Simulation summary

Within HSE, Cl_O in a-InGaZnO4 (at an O site with original bond lengths of 1.83 and 1.85 Å (Ga–O) and 1.96 Å (Zn–O), EF at the CBM, relative to ½Cl2 and ½O2) (remark: a learned potential made the glass; not checked against measurements; one site in one model) is found to have a formation energy in charge state +1 of 1.98 eV.